Computed values

When AgAlCl5 (space group C2/c) is calculated with r²SCAN+rVV10, the electron density of states mass is 7.0 m_e, the effective density of conduction states at 300 K is 4.7e+20 per cm³, the distance to the next conduction band of its spin is 0.00 eV, the hole mass is 7.6 m_e, the hole density of states mass is 8.9 m_e and the effective density of valence states at 300 K is 6.7e+20 per cm³.
We ran r²SCAN+rVV10 on PuOCl4 (space group I4/m, tetragonal) and found that its electron density of states mass is 7.4 m_e, its effective density of conduction states at 300 K is 5e+20 per cm³, its distance to the next conduction band of its spin is 0.00 eV, its hole mass is 11 m_e, its hole density of states mass is 11 m_e and its effective density of valence states at 300 K is 9e+20 per cm³.
When K2SrZrTe4 (space group P2/m, monoclinic) is calculated with r²SCAN+rVV10, the electron density of states mass is 1.1 m_e, the effective density of conduction states at 300 K is 2.8e+19 per cm³, the distance to the next conduction band is 0.86 eV, the hole mass is 0.42 m_e, the hole density of states mass is 0.58 m_e and the effective density of valence states at 300 K is 1.1e+19 per cm³.
When K3InF4 (space group Pmn2_1, orthorhombic) is calculated with DFT (r2SCAN), the electron density of states mass is 2.0 m_e, the effective density of conduction states at 300 K is 7e+19 per cm³, the distance to the next conduction band is 0.00 eV, the hole mass is 1.5 m_e, the hole density of states mass is 3.1 m_e and the effective density of valence states at 300 K is 1.4e+20 per cm³.